Computed values

Crystal	System	Method	Remark	QCC C_Q for Zn-67 [MHz]	EFG asymmetry parameter η
amorphous In-Zn oxide (In:Zn = 1:5)	Zn atom (bonded to 4 O; 2.52 Å from the defect) at interstitial H (charge +1; as a hydroxyl; nearest metals Zn at 2.2 Å, Zn at 2.3 Å, Zn at 2.4 Å, Zn at 2.5 Å and Zn at 2.6 Å)	r2SCAN	such values missed their lab check; a learned potential made the glass; the sign means little, as η is near 1	-11.1	0.91